Simulation summary

Cr2BiTe6 (P-31m) by PBEsol+DMFT → long-time d-shell moment in the paramagnet (maximum over sites) 3.097 μ_B, largest instantaneous d-electron local moment 3.376 μ_B
orthorhombic Ni$_{5}$Ru (Amm2, No. 38), +3.6% equibiaxial strain in (010) by PBEsol+DMFT → long-time d-shell moment in the paramagnet (maximum over sites) 0.395 μ_B, largest instantaneous d-electron local moment 1.579 μ_B, m*/m$_{band}$ 2.078
tetragonal AuNb (P4/mmm, No. 123) by PBEsol+DMFT → long-time d-shell moment in the paramagnet (maximum over sites) 0.161 μ_B, largest instantaneous d-electron local moment 1.762 μ_B, m*/m$_{band}$ 1.137
trigonal Fe$_{2}$MgSr$_{3}$O$_{9}$ (P-3m1, No. 164), -1.5% equibiaxial strain in (0001) by PBEsol+DMFT → long-time d-shell moment in the paramagnet (maximum over sites) 2.844 μ_B, largest instantaneous d-electron local moment 3.112 μ_B